Computed values

hybrid DFT (HSE06) predicts that F on O's site in amorphous In-Ga-Zn oxide (In:Ga:Zn = 5:1:3) (at an O site originally bonded to Zn at 2.10 Å, In at 2.10 Å, In at 2.12 Å, In at 2.33 Å) (remark: a learned potential made the glass; not checked against measurements; one site in one model; the ion has left its site, so it's more like an interstitial near a neutral vacancy) has an E_CBM - E(1+/1-) of -0.81 eV.
DFT (r2SCAN) predicts that interstitial O in amorphous InGaZnO4 (at a site where it rests at charge 0 as a peroxide ion, with O bonded to Ga at 1.85 Å, In at 2.28 Å, In at 2.29 Å, and O bonded to Zn at 1.96 Å, In at 2.22 Å) (remark: a learned potential made the glass; not checked against measurements, and a related check on crystals missed; a single hole may be bound too weakly; one site in one model) has an E_CBM - E(0/1-) of 0.73 eV, an E_CBM - E(1-/2-) of 0.96 eV, an E(0/1-) - E_VBM of 0.66 eV and an E(1-/2-) - E_VBM of 0.42 eV.
DFT (r2SCAN) gives oxygen vacancy in amorphous In–Zn–O (In:Zn = 1:3) (site average) (remark: a learned potential made the glass; not checked against measurements; the RPA puts such levels lower in energy; leaves out sites that trap nothing, so probably too deep for the whole film; some of its traps are shallow in r2SCAN, and may ionise in a larger cell) an E_CBM - E(2+/0) of -0.49 eV, a depth of the ε(+2/0) transition level below the CBM, after any downhill hop at each charge of -0.60 eV and a +2/0 transition level below the conduction band, with both charges kept at one site of -0.35 eV.
DFT (r2SCAN) gives O interstitial in 1:1:4 (In:Ga:Zn) amorphous In-Ga-Zn oxide (at a site where it rests at charge 0 as a peroxide ion, with O bonded to Zn at 2.03 Å, Zn at 2.10 Å, Zn at 2.11 Å, and O bonded to Zn at 1.96 Å, In at 2.26 Å) (remark: a learned potential made the glass; not checked against measurements, and a related check on crystals missed; a single hole may be bound too weakly; one site in one model) an E_CBM - E(0/1-) of 0.42 eV, an E_CBM - E(1-/2-) of 0.68 eV, an E(0/1-) - E_VBM of 0.80 eV and an E(1-/2-) - E_VBM of 0.54 eV.
hybrid DFT (HSE06) gives an O-O dimer formed by self-trapped holes (peroxide, defect charge +2) in an amorphous oxide with cation ratio In:Ga:Zn = 4:2:3 (within a few Å of an O site at EV, initially d(O–Zn) = 1.91 Å and d(O–In) = 2.11, 2.12 Å) (remark: a learned potential made the glass; not checked against measurements, and a related check on crystals missed; one site in one model) an E_CBM - E(2+/0) of 1.49 eV and an E(2+/0) - E_VBM of 0.72 eV.
HSE06 (relaxed in HSE06) gives (O2)_i in amorphous In–Ga–Zn–O (In:Ga:Zn = 1:4:1) (site: beside a void, form at q = 0: triplet O2, metal bonds: none on either O) (remark: a learned potential made the glass; not checked against measurements, and a related check on crystals missed; one site in one model) an E_CBM - E(0/2-) of 0.73 eV, an E_CBM - E(0/1-) of 0.96 eV and an E_CBM - E(1-/2-) of 0.50 eV.
DFT (r2SCAN) gives an interstitial O2 molecule in amorphous In-Ga-Zn oxide (In:Ga:Zn = 1:3:2) (at a site beside a void where it rests at charge 0 as a triplet O2 molecule, with O bonded to In at 2.39 Å, and O bonded to Zn at 2.41 Å) (remark: a learned potential made the glass; not checked against measurements, and a related check on crystals missed; one site in one model) an E_CBM - E(0/2-) of 0.79 eV, an E_CBM - E(0/1-) of 0.88 eV and an E_CBM - E(1-/2-) of 0.70 eV.
DFT (r2SCAN) gives Cl_O in amorphous In-Ga oxide (In:Ga = 2:1) (O site originally coordinated by two Ga at 1.86 and 1.94 Å and one In at 2.26 Å) (remark: a learned potential made the glass; not checked against measurements; one site in one model; includes a lasting rearrangement of the glass) an E_CBM - E(1+/1-) of -1.49 eV.
DD-PBE0 predicts that oxygen vacancy in 1:3:6 amorphous In-Ga-Zn oxide (In:Ga:Zn cation ratio) (154-atom supercell, sample 1) (remark: a learned potential made the glass; not checked against measurements) has a depth of the thermodynamic transition level ε(+2/0) below the CBM, using the most stable site for each charge of 0.57 eV.
HSE06 (relaxed in HSE06) predicts that Cl_O in a-Ga2O3 (3-fold O site, pre-defect bonds to Ga of 1.79/1.86/1.98 Å) (remark: a learned potential made the glass; not checked against measurements; one site in one model; the ion has left its site, so it's more like an interstitial near a neutral vacancy; includes a lasting rearrangement of the glass) has an E_CBM - E(1+/1-) of 0.41 eV.
HISS gives Cl_O in amorphous In-Ga oxide (In:Ga = 1:5) (at the oxygen site with four gallium nearest neighbours at 1.89, 1.93, 2.06 and 2.28 Å prior to defect formation) (remark: a learned potential made the glass; not checked against measurements; one site in one model; includes a lasting rearrangement of the glass; a lower form of another sort isn't counted) an E_CBM - E(1+/1-) of -0.45 eV.
HISS gives F on O's site in amorphous In-Ga oxide (In:Ga = 1:2) (at an O site originally bonded to Ga at 1.83 Å, In at 2.06 Å, In at 2.15 Å) (remark: a learned potential made the glass; not checked against measurements; one site in one model) an E_CBM - E(1+/1-) of 0.37 eV.